harmonic transition-state theory on optB88-vdW//rev-vdW-DF2 run on reaction Ru(dmbd)* + O* → Ru(CH3C(CH2)C(CH2)CH2)* + OH* on Ru(10-15), dmbd: 2,3-dimethylbutadiene (remark: the same calculation in rev-vdW-DF2 missed its lab check on barriers) finished: log10 of the forward rate constant in s⁻¹ (200 °C, per site at unit coverages) = -2.2, log10 of the forward rate constant in s⁻¹ (300 °C, per site at unit coverages) = 0.4, log10 of the forward rate constant in s⁻¹ (400 °C, per site at unit coverages) = 2.2, log10 of the backward rate constant in s⁻¹ (300 °C, per site at unit coverages) = -1.0